Calculations on the (010) surface of K2PbSiTe4 (C2/m) (4.2 Å film) with WC (remark: doubtful: it includes the strain energy of another functional's geometry) yield a surface energy per unit area of 0.1 J/m2. When Ag (Fm-3m) is measured, the mean surface energy is 1.14 J/m² (crystal-vapour). With PBE, we obtain for a (0001) slab of rhombohedral Ag (R-3m) (4.9 Å film) a surface energy per unit area of 0.7 J/m2. With r2SCAN, we obtain for a (0001) slab of hexagonal Na3P (17.5 Å film) (remark: doubtful: it includes the strain energy of another functional's geometry) a surface energy per unit area of 0.4 J/m2. With r2SCAN, we obtain for a (11-20) slab of rhombohedral Al2NP (R-3m) (7.8 Å film) (remark: doubtful: it includes the strain energy of another functional's geometry) a surface energy per unit area of 0.8 J/m2. With PBEsol, we obtain for a (001) slab of B20 CoSi (P2_13) (8.9 Å film) (remark: doubtful: it includes the strain energy of another functional's geometry) a surface energy per unit area of 2.4 J/m2. Calculations on a (11-20) slab of γ-CMo (4.3 Å film) with PET-OMat-S (machine-learned potential) yield a surface energy per unit area of 3.4 J/m2. Calculations on a (111) slab of cubic H2Ti (5.1 Å film) with MACE-MPA-0 (machine-learned potential) yield a surface energy per unit area of 1.4 J/m2. Calculations on a (11-20) slab of rhombohedral MgSSe4Zn4 (R3m) (8.0 Å film) with PBEsol yield a surface energy per unit area of 0.4 J/m2.